First-principles data

rev-vdW-DF2//r²SCAN+rVV10 gives a neutral Bi atom on Ge's site in clean Ge(111)-2×2 adatom surface (periodic surface cell, 1.66 nm²) (remark: r2SCAN+rVV10 missed its lab check) a segregation energy from layer 6 to the adatom position, negative if favored of -1.48 eV, a segregation energy from layer 6 to an outermost-layer site under an adatom, negative if favored of -1.09 eV, an energy change on moving the atom from the sixth atomic layer to a threefold top-layer site, negative if favourable of -1.27 eV, an E_seg(6→2), negative = favourable of -0.69 eV and an E_seg(6→3), negative = favourable of -0.38 eV.